DFT results

Crystal & Symmetry & Case & Functional & Remark & Result \\
\hline
AgSn$_{2}$ & #58 & - & HISS+SOC & - & density of states within about 0.2 eV of the Fermi level 0.324 states/eV per atom \\
MgPb$_{2}$I$_{6}$ & #12 & +3% [010] uniaxial strain & HSE06+D3(BJ) & - & volume 38 Å³/atom \\
CdPbBr6 & R-3 & - & PBEsol & without LO-TO splitting & highest zone-center phonon frequency 160 cm-1 \\
TiAu$_{4}$ & #87 & +1.5% [100] uniaxial strain & HSE06 & - & volume 17 Å³/atom \\
Fr$_{6}$Te$_{2}$SeS & #143 & - & HSE06 & - & computed band gap 2.2 eV \\
BeCd$_{2}$ZnTe$_{4}$ & #160 & - & LDA & - & hole mass (harmonic mean over directions) 0.197 m_e \\
RbAgInF$_{6}$ & #5 & - & PBEsol+D3(BJ) & doubtful: the average over energy may be far from the value at the Fermi level itself, and can even change the other way & density of states within about 0.2 eV of the Fermi level 0.627 states/eV per atom \\
SrLa2TiO6 & R-3 & - & PBEsol & - & static dielectric constant 41 \\
AcAgOSe & #129 & biaxial ε$_{∥}$ = +0.5%, (110) plane & r2SCAN+D3(BJ) & without LO-TO splitting & highest zone-center phonon frequency 429 cm-1 \\
Ir$_{3}$Cu & #123 & - & r²SCAN & - & volume 14 Å³/atom \\
SnGe & R-3m & -1% biaxial strain in the (0001) plane & PBEsol & - & volume 28 Å³/atom \\
FeCo2Sn4 & I4/mmm & - & PBEsol & - & net magnetic moment 0.3 μB/atom \\
Ra$_{4}$AsP$_{3}$H$_{4}$ & #160 & - & PET-MAD-S 1.6 (machine-learned potential) & - & volume 27 Å³/atom \\
MgInP & P3m1 & - & PBEsol & - & density of states within about 0.2 eV of the Fermi level 0.164 states/eV per atom; mean Fermi velocity 7.460 10⁵ m/s; shear modulus (Hill average) 23.96 GPa; Young's modulus (Hill average) 61.62 GPa; elastic constant C11 92.55 GPa; elastic constant C12 40.39 GPa \\
In$_{2}$AlGaSe$_{4}$ & #8 & - & HSE06 & - & volume 28 Å³/atom \\
Ti$_{5}$Mo & #123 & - & PET-MAD-S 1.6 (machine-learned potential) & - & formation energy 0.0 eV/atom \\